r²SCAN run on InGaZnO4 in the amorphous state, In atom (neighbours O at 2.05, 2.06, 2.15 and 2.26 Å; H at 1.87 Å; nearest metal Ga at 3.10 Å; 1.87 Å from the defect) at an O vacancy holding two H (charge +1; as two H on metals; the missing O was bonded to 2 In, 1 Ga and 1 Zn; nearest metals In at 2.1 Å, Zn at 2.2 Å, Ga at 2.3 Å, In at 2.7 Å and Zn at 3.1 Å) (remark: a learned potential made the glass; the structure isn't a minimum in HSE06; this method's Ga and In couplings were 30 to 70% too small in two measured radicals; the isotropic part lacks core polarization; this form is never the stable one in HSE06) finished: ¹¹⁵In Fermi contact hyperfine coupling = 79.7 MHz, ¹¹⁵In A-tensor principal value (smallest by absolute value) = 73.4 MHz, principal value of A(¹¹⁵In) with the second-largest magnitude = 73.8 MHz, ¹¹⁵In hyperfine coupling tensor principal component (largest in magnitude) = 91.9 MHz